Computed values

Formula	Space group	System	Method	Remark	Result
NiSi (nickel monosilicide)	Pnma	one B atom captured by the Si monovacancy, B coordinated by 6 Ni and 2 Si, vacancy formation energy included, B referenced to α-rhombohedral boron and removed Si to elemental Si	PBEsol on rescaled r²SCAN geometries	not checked against measurements	solution energy (without zero-point energy) 1.54 eV
gaseous TaCl4(SMe)	-	name: tetrachloro(methanethiolato)tantalum	ωB97M-V without VV10//ωB97X-D3(BJ)	not checked against measurements	mean static electronic polarizability 20.4 Å³
reaction Ru(dmbd)(CO)3* → Ru(CO)3* + dmbd* on Ru/Si-terminated CsCl-type RuSi(110)	-	dmbd: 2,3-dimethylbutadiene	RPBE//rev-vdW-DF2	the path may rise further; only an estimate, as no saddle converged	energy of the transition state relative to the gas-phase reactant 1.34 eV
3C-silicon carbide	F-43m	Zn(Si), charge q = 0, 2S = 2	r2SCAN	rough, as its spin state depends on the k-points	on-site force constant of Zn (softest direction) 6.5 eV/Å²; on-site force constant of Zn (intermediate direction) 6.5 eV/Å²; on-site force constant of Zn (stiffest direction) 15.3 eV/Å²
amorphous MoO3 with 4.1 OH/nm² (model of the native oxide on Mo)	-	reaction O-H* + SiMe3(NMe2) → O-SiMe3* + HNMe2 (SiMe3(NMe2) = (dimethylamino)trimethylsilane), 1.46 nm² supercell	HSE06-D3(BJ)//r²SCAN+rVV10	r2SCAN+rVV10 missed its lab check on barriers; a lower, reacted state exists; an electron probably moves on adsorption; from a constrained structure, not a true saddle; one patch of a glass that a learned potential made; the adsorbed molecule is an ion	activation barrier (from the adsorbed state) 0.32 eV
α-PbO2-type TiO2 with 2 P for Ti and 2 N for O in 8 formula units	-	lowest arrangement found, stress-free, space group P21	HSE06 on r²SCAN+rVV10 geometries	not checked against measurements; the α-PbO2-type cell is probably only metastable; the α-PbO2-type cell's phonons weren't tested	calculated band gap 3.41 eV
adsorbed SiI3N(C(CH3)(NCH(CH3)2))(CH(CH3)2) species on CoSi2(111) terminated at its Si layer	-	-	rev-vdW-DF2	this method missed its lab check; a lower, chelated state may have been missed	adsorption energy (negative if bound) -0.37 eV; formation energy (against CH4(g), NH3(g), SiH4(g), HI(g) and H2(g)) 3.72 eV
Rh(111) (clean surface)	-	surface Rh atom (bonded to 9 Rh, and to N and Zr of the adsorbate; 0.2 Å above the adsorbate-free surface's top heavy atom; one of 3 alike) beside intact adsorbed Zr(NMe2)4, surface concentration Γ = 1.01 nm⁻²	r²SCAN ΔSCF on r²SCAN+rVV10 geometries	its lab check passed, but had no case like this	core-level Rh 3d5/2 binding energy (from the Fermi level, calibrated to one measured line) 307.18 eV; core-level Rh 3d5/2 binding-energy shift (relative to the substrate's own line) -0.04 eV; initial-state part of the Rh 3d5/2 shift (relative to the substrate's own line) -0.24 eV; final-state (screening) part of the Rh 3d5/2 shift (relative to the substrate's own line) 0.20 eV
A15 Mo3Si	Pm-3n	r2SCAN structure	LAK	-	product ρλ of resistivity and mean free path (constant mean free path) 9.52 ×10⁻¹⁶ Ω m²
TiB	Pnma	r2SCAN structure, axes b < c < a	PBEsol + Boltzmann transport with a constant mean free path	not checked against measurements	transverse orbital magnetoresistance Δρ/ρ (averaged over three axes, with field times mean free path at 100 T nm) 0.34 %; transverse orbital magnetoresistance Δρ/ρ (averaged over three axes, with field times mean free path at 1000 T nm) 18 %; longitudinal orbital magnetoresistance Δρ/ρ (averaged over three axes, with field times mean free path at 100 T nm) 0.11 %; longitudinal orbital magnetoresistance Δρ/ρ (averaged over three axes, with field times mean free path at 1000 T nm) 5.5 %
TaN(001)/a-Al2O3/TaN(001) MIM structure with 4.8 added oxygen atoms per nm²	-	O atom (bonded to 4 Al at 1.82 to 1.96 Å; 4.3 Å into the amorphous Al2O3 from the electrode's outer plane) in a stack	r²SCAN ΔSCF	atoms' shifts narrowly missed their lab check; one small model of the interface; the stack has a lower, rebuilt form; the oxide's binding energies are probably too high	core-level O 1s binding energy (from the Fermi level, calibrated to one measured line) 531.96 eV
TiO2 in the brookite structure with substitution of 1 Ce for Ti per 8 f.u.	-	at equilibrium lattice parameters	LDA	the same calculation in r2SCAN+rVV10 missed its lab check; these methods wrongly put other TiO2 phases below rutile; the brookite cell's phonons weren't tested	energy relative to the rutile phase -60.1 meV per formula unit
aqueous-phase hydrolysis of the Ta-O linkage by H3O⁺ in the TaO(OH)2-OTaO(OH)2 cluster representing Ta2O5	-	2 additional explicit water molecules, 1 M etchant, hydrolysis	LC-ωPBE-D3(BJ)/SMD//B3LYP-D4	this method missed its lab check; the change with temperature is unreliable; the metal has fewer neighbors than in many solids, so may react far more easily than its film; the metal may hold too few waters; ωB97M-V's barriers on metals are below measured ones; forms with a further bridge, which can be much lower, were left out	log10 of the Eyring rate per bond in s⁻¹ (80 °C, 1 mol/L of etchant) 2.6; log10 of the Eyring rate per bond in s⁻¹ (160 °C, 1 mol/L of etchant) 4.3
bare Ta(110)	-	ordered monolayer of the thiol C6H6S (R-SH → RS* + ½ H2, R = phenyl)	rev-vdW-DF2	this kind of calculation missed its lab check; at one density or more, a packing with broken molecules is lower, so the layer may not last	packing density with the lowest energy per molecule (out of 3.72, 4.35 and 5.21) 3.72 molecules/nm²
BN (boron nitride)	F-43m	O(N), charge 0, spin 1/2, about Td symmetry, nucleus: O with 4 B at 1.65 Å, part of the defect, 1.65 Å from the atom with the most spin	HSE06	this charge is never the stable one; may not be the lowest state of this charge; not fully relaxed; the cell is far too small for this state	principal ¹⁷O hyperfine value (smallest in size) -189 MHz; principal ¹⁷O hyperfine value (middle in size) -189 MHz; principal ¹⁷O hyperfine value (largest in size) -189 MHz; core-polarization part of the isotropic ¹⁷O hyperfine coupling -5.01 MHz
isolated neutral K–Ir atom pair	-	energies in the center-of-mass system, collision at zero impact parameter, lowest state found	scalar-relativistic Hartree-Fock	not checked against measurements	distance of closest approach (at 300 eV) 0.850 Å; distance of closest approach (at 1000 eV) 0.618 Å; distance of closest approach (at 3000 eV) 0.4366 Å